Computed values

1. ordered PbGe$_{0.5}$Si$_{0.5}$S$_4$ in C2/m, No. 12: optB86b-vdW DOS within ~0.4 eV of E$_F$ 0.401 states/eV per atom
2. K$_3$AuC$_4$N$_4$ in R3c, No. 161: r2SCAN+D3(BJ)-ATM lowest Γ-point phonon frequency excluding acoustic modes (imaginary reported as negative) 33.32 cm⁻¹, ε$_∞$ (isotropic average) 2.596, n$_∞$ (orientational average) 1.611, birefringence (n$_e$ − n$_o$) -0.024
3. Bi$_2$OSe$_2$ in Cmc2$_1$, No. 36: SevenNet-l3i5 (machine-learned potential) volume 25.1 Å^3/atom
4. Nb$_2$Pd in I4/mcm, No. 140, -0.8% biaxial strain in the (001) plane: PBEsol (remark: without LO-TO splitting) highest optical phonon frequency at Γ 302 cm⁻¹
5. ZnAl$_2$Te$_4$ (zinc aluminum telluride) in P$\bar{4}$2m, No. 111: PBEsol lowest Γ-point phonon frequency excluding acoustic modes (imaginary reported as negative) 59.16 cm⁻¹, mean κ$_{lat}$ (T = 300 K) 5.713 W m⁻¹ K⁻¹, lattice contribution to the thermal conductivity normal to the c axis at 300 K 6.190 W m⁻¹ K⁻¹, lattice thermal conductivity κ$_L$ along c at 300 K 4.757 W m⁻¹ K⁻¹, mean κ$_{lat}$ of the monoisotopic crystal at T = 300 K 5.902 W m⁻¹ K⁻¹
6. Pb$_2$CdS$_2$Se in Cm, No. 8, +3% biaxial strain in the (001) plane, other dimensions held: r2SCAN (remark: without LO-TO splitting) highest optical phonon frequency at Γ 256 cm⁻¹
7. SrMg$_2$P$_2$O$_8$ in P$\bar{3}$, No. 147: optB88-vdW volume 14.4 Å^3/atom
8. Al$_3$GaN$_2$AsSb in Pmm2, No. 25: HSE06 formation energy -0.46 eV/atom
9. Ta2NbRe in Fm-3m: r2SCAN calculated E$_{gap}$ 0.00 eV
10. VS$_2$ (vanadium disulfide) in R3m, No. 160, -1.2% uniaxial strain along [1-100]: PBEsol+SOC DOS within ~0.2 eV of E$_F$ 0.608 states/eV per atom, largest local spin magnetic moment μ$_{spin}$ 0.667 Bohr magnetons, largest magnitude of the atomic orbital moment μ$_L$ 0.001 Bohr magnetons
11. V$_4$MoAl in P4/mmm, No. 123: MACE-MPA-0 (machine-learned potential) (remark: without LO-TO splitting) highest optical phonon frequency at Γ 331 cm⁻¹
12. CaGeF$_6$ in Fm$\bar{3}$m, No. 225: HSE06 calculated E$_{gap}$ 8.76 eV
13. ordered In$_{0.25}$Al$_{0.75}$P$_{0.25}$Sb$_{0.75}$ in R3m, No. 160, -1% uniaxial strain along [11-20]: HSE06 lowest Γ-point phonon frequency excluding acoustic modes (imaginary reported as negative) 42.82 cm⁻¹
14. Ge$_7$C in Amm2, No. 38: r2SCAN unit cell dimension a 3.834 angstrom, unit-cell edge length b 7.666 angstrom, lattice parameter c 10.87 angstrom, mass per unit volume 5.409 g cm⁻³, mean NN distance 2.239 angstrom, shortest bond length from C to its first coordination sphere 2.083 angstrom
15. CsRbCu2BrCl3 in Cm: PBEsol (remark: doubtful) harmonic mean of the directional hole effective masses 3.248 m_0
16. MnZnCo$_2$Se$_4$ in P$\bar{4}$2m, No. 111: r2SCAN (remark: doubtful: the cells may be in different spin or electronic states, so their differences needn't come from the stated change) formation energy -0.43 eV/atom